DFT results

SnGa2Ba3Ge (Imm2) by r2SCAN → absorption of a small sphere in water (400 to 700 nm) 13 μm²/μm³, absorption of a small sphere in water (700 to 1350 nm) 4.6 μm²/μm³
HgAg2IBr3 (Cm) by r2SCAN+rVV10 → electron density of states mass 0.32 m_e, effective density of conduction states at 300 K 4.5e+18 per cm³, distance to the next conduction band 1.78 eV, hole mass 1.5 m_e, hole density of states mass 3.8 m_e, effective density of valence states at 300 K 1.9e+20 per cm³
GaIr2LaSi (I4mm) by r2SCAN → interband ε2 (0.5 eV) 18, interband ε2 (0.75 eV) 20, interband ε2 (1 eV) 22, interband ε2 (1.25 eV) 16, interband ε2 (1.5 eV) 14, interband ε2 (2 eV) 17
bromine(III) fluoride (BrF3) (Cmc21) by r2SCAN+rVV10 → distance to the next valence band 0.79 eV
ordered Mg0.75Zn0.25O (Cm) by r2SCAN → bulk modulus 130 GPa
TaLa2N3 (C2/c) by r2SCAN → plasma frequency 1.75 eV, rms Fermi velocity 3.60 ×10⁵ m/s, resistivity times mean free path 60.1 ×10⁻¹⁶ Ω m², lowest plasma frequency 1.08 eV, highest plasma frequency 2.22 eV, resistivity times mean free path along best axis 39.3 ×10⁻¹⁶ Ω m²
Bi2GaKRb2 (Ibam) by r2SCAN+rVV10 → mean Bader basin volume (Rb) 35.0 Å³, mean Bader basin volume (K) 24.9 Å³, mean Bader basin volume (Ga) 22.4 Å³, mean Bader basin volume (Bi) 62.1 Å³
Bi2PtMg8 (C2/m) by r2SCAN → interband ε2 (0.5 eV) 43, interband ε2 (0.75 eV) 40, interband ε2 (1 eV) 33, interband ε2 (1.25 eV) 28, interband ε2 (1.5 eV) 24, interband ε2 (2 eV) 19
Zn2Sr3Ba2 (Cmmm) by r2SCAN → mean Bader basin volume (Ba) 43.8 Å³, mean Bader basin volume (Sr) 38.7 Å³, mean Bader basin volume (Zn) 47.9 Å³
Ti2Se2S (R-3m) by r2SCAN+rVV10 → plasma frequency 3.01 eV, rms Fermi velocity 4.10 ×10⁵ m/s, resistivity times mean free path 23.3 ×10⁻¹⁶ Ω m², lowest plasma frequency 1.60 eV, highest plasma frequency 3.51 eV, resistivity times mean free path along best axis 17.4 ×10⁻¹⁶ Ω m²
Li2CuI3 (Cc) by r2SCAN+rVV10 → energy of formation -0.95 eV/atom
NpEr2Cs2Se6 (C2/m) by r2SCAN+rVV10 → largest spin moment within a sphere without 4f moments 3.05 μB
PuSrN2 (R-3m) by r2SCAN → energy of formation -1.33 eV/atom
Zn3Cu4Pt (Pmma) by r2SCAN → electrons per atom (filled shells, Pt 5d) 9.3, band centre from the Fermi level (filled shells, Pt 5d) -3.41 eV, electrons per atom (filled shells, Cu 3d) 9.8, band centre from the Fermi level (filled shells, Cu 3d) -3.15 eV, electrons per atom (filled shells, Zn 3d) 10, band centre from the Fermi level (filled shells, Zn 3d) -7.71 eV
Al2Fe (Fd-3m) by r2SCAN → field gradient Vzz (Fe) -0.18 ×10²¹ V/m², field gradient's asymmetry (Fe) 0.00
Rh5NiTa6 (Immm) by r2SCAN → volume 15.3 Å³/atom
TcRb2O4 (Pnma) by r2SCAN → site moments (Tc) 0.41 μB
Mg2Ir2B (Cmmm) by r2SCAN → states at Fermi level with spin-orbit coupling 0.17 per eV per atom, cohesive energy with spin-orbit coupling 4.98 eV/atom
PbRa2O4 (I4/mmm) by r2SCAN → electron mass (in the ab plane) 0.45 m_e, electron mass (along c) 0.34 m_e
V8Nb3Sb (P3m1) by r2SCAN → energy of formation -0.05 eV/atom
AlAuBa (P4/nmm) by r2SCAN → mean Bader basin volume (Ba) 32.8 Å³, mean Bader basin volume (Au) 40.8 Å³, mean Bader basin volume (Al) 10.5 Å³
TaNb6Ir (Pm-3) by r2SCAN → states at Fermi level with spin-orbit coupling 1.01 per eV per atom, cohesive energy with spin-orbit coupling 6.74 eV/atom
Y2FeSi4 (Amm2) by r2SCAN → largest spin moment within a sphere 1.48 μB
InPdAgO4 (Imma) by r2SCAN → hole mass (along a) 0.87 m_e, hole mass (along c) 2.1 m_e, hole mass (along b) 17 m_e
UK2I2Br4 (C2/m) by r2SCAN+U shifted to the HSE06 gap → onset of direct absorption at 1 per μm 2.90 eV, calculated onset above band gap 0.07 eV, onset of direct absorption at 10 per μm 4.58 eV, direct absorption at 589 nm 0.00 per μm, efficiency of an ideal solar cell 0.5 μm thick by direct absorption 3.1 %
Sn3Ga2Ba (P6/mmm), Sn-119 Mossbauer data by r2SCAN → isomer shift against CaSnO3 or SnO2 (Sn) 2.58 mm/s, quadrupole splitting (Sn) -0.61 mm/s, field gradient Vzz (Sn) 7.14 ×10²¹ V/m², field gradient's asymmetry (Sn) 0.46
Pr2NiO4 (Cmce) by r2SCAN+U → elastic constant (C11) 235 GPa, elastic constant (C12) 102 GPa, elastic constant (C13) 107 GPa, elastic constant (C22) 291 GPa, elastic constant (C23) 116 GPa, elastic constant (C33) 189 GPa
KPuO6As (P-1) by r2SCAN → hole mass (at 5° from b) 6.7 m_e, hole mass (at 7° from [101]) 9.6 m_e
Zn4Cu4La3 (Immm) by r2SCAN → electrons per atom (filled shells, La 5d) 2.7, band centre from the Fermi level (filled shells, La 5d) -2.20 eV, electrons per atom (filled shells, La 4f) 0.2, band centre from the Fermi level (filled shells, La 4f) -1.53 eV, electrons per atom (filled shells, Cu 3d) 9.7, band centre from the Fermi level (filled shells, Cu 3d) -3.26 eV
GaPdCaGe2 (I-4m2) by r2SCAN → plasma frequency 4.50 eV, rms Fermi velocity 7.60 ×10⁵ m/s, resistivity times mean free path 19.2 ×10⁻¹⁶ Ω m², lowest plasma frequency 4.01 eV, highest plasma frequency 4.73 eV, resistivity times mean free path along best axis 17.9 ×10⁻¹⁶ Ω m²
Rb2KGeBr5 (Cmc21) by r2SCAN+rVV10 → volume 34.0 Å³/atom
BiInSe2 (R-3m) by r2SCAN+rVV10 → permittivity at 633 nm (ε1) -2.9, permittivity at 633 nm (ε2) 47